[HSE06] Cl2 I1 Rb1 Sn1(110) slab [P-1], film thickness 13.8 Å: EA = 2.84 eV
[SevenNet-l3i5+D3(BJ) (machine-learned potential)] Br4 Rb1 S1 Ta1 [C2], neutral bromine vacancy (2-fold site), 28-atom supercell, elemental reference states: formation energy = 2.06 eV